DFT results

formula  system  functional  remark  result
α-cristobalite SiO<sub>2</sub> (101) with silanol number α<sub>OH</sub> = 4.9 nm⁻² (single silanols)  C atom (bonded to 3 C and Sc; one of 2 alike) of intact adsorbed Sc(MeCp)3, 0.61 nm⁻² coverage  HSE06 ΔSCF on r2SCAN+rVV10 geometries  not checked against measurements; partly dissociated, with a bond stretched by over 18%  core-level C 1s binding-energy shift (relative to C bonded to 3 C and Sc in gaseous Sc(MeCp)3) -0.29 eV
bare monoclinic HfO2(-111)  C atom (in C3H5O2; bonded to 2 O and C) of reacted EtCOOH (split into C3H5O2 (on Hf) and H (on O)), coverage 0.76 per nm²  PBEsol ΔSCF on r2SCAN+rVV10 geometries  not checked against measurements; other products may be lower; less sure, as electrons probably drifted into a level that the hole pulls down  core-level shift of C 1s with respect to the C bonded to 2 O and C in gaseous propanoic acid -1.21 eV